First-principles data

With HSE12s, we obtain for the (0001) surface of CaZrO3 [R-3] (10.1 Å film) an E_vac − E_CBM of 0.60 eV.
Calculations on the (11-20) surface of KLuO2 [R-3m] (6.7 Å film) with r2SCAN yield an E_vac − E_CBM of 1.14 eV.